Crystal, Symmetry, Case, Method, Remark, Result
HfZrO₄ (hafnium zirconate), Pc, "N–N complex (NO–NO), polar orthorhombic phase, Hf and Zr in alternate (001) planes, charge +1, spin 1/2, on the O site with 1 Hf and 2 Zr at a mean 2.11 Å and the O site with 1 Hf and 2 Zr at a mean 2.11 Å, about C1 symmetry, nucleus: Hf with 6 O at 2.05 to 2.23 Å and 2 N at 2.16 to 2.90 Å, 2.16 Å from the atom with the most spin", HSE06 hybrid DFT, -, net spin on the atom (in its Voronoi cell) 0.003 electrons; net d spin on the atom (in its PAW sphere) 0.001 electrons
4H-carborundum, -, "complex of vanadium replacing Si and F replacing C, 4H polytype, charge +3, spin 1/2, on the quasi-cubic site of C and the quasi-cubic site of Si, about C1 symmetry, nucleus: V with 4 C at 1.89 to 2.18 Å and 3 Si at 2.56 to 2.62 Å, part of the defect and with the most spin", r²SCAN on HSE06 geometries, -, net spin on the atom (in its Voronoi cell) 0.931 electrons
elemental silicon-I, -, "Sn–Au complex (SnSi–AuSi), charge +1, spin 1, about C3v symmetry, nucleus: Si with 3 Si at 2.34 to 2.37 Å and 1 Sn at 2.54 Å, 4.24 Å from the atom with the most spin, mean of 3 alike", r²SCAN on HSE06 geometries, the ground state is unsure, net spin on the atom (in its Voronoi cell) 0.024 electrons
baddeleyite-type hafnium(IV) oxide, -, "W–La complex (WHf–LaHf), charge -2, spin 3/2, about C1 symmetry, nucleus: Hf with 7 O at 2.06 to 2.19 Å, 3.2 Å from the atom with the most spin", PBEsol on HSE06 geometries, -, net spin on the atom (in its Voronoi cell) 0.015 electrons